Simulation summary

## cubic gallium monoarsenide, defect pair of Si at the As position and an As vacancy, charge -1, spin 1/2, about C1 symmetry, nucleus: As with 4 Ga at 2.45 to 2.49 Å, 2.49 Å from the atom with the most spin
r2SCAN on HSE06 geometries results
remark: this charge is never the stable one
eQV_zz/h at the ⁷⁵As nucleus: 24.0 MHz
Voronoi spin population of the atom: 0.058 electrons